First-principles data

Y$_4$GeBiSe$_2$ (P2/m) was studied in r2SCAN+rVV10, where its volume per atom equals 26.1 A^3/atom.